Simulation summary

Formula & Space group & Method & Enthalpy of mixing ΔH_mix from the R3m end members In₃Ga₂P₄Sb and In₃Ga₂As₄Sb [meV per atom] \\
\hline
In6Ga4As3P5Sb2 & Cm & r2SCAN & 5.703 \\
ordered In₀.₆Ga₀.₄As₀.₆P₀.₂Sb₀.₂ & Cm, no. 8 & r2SCAN & 9.390 \\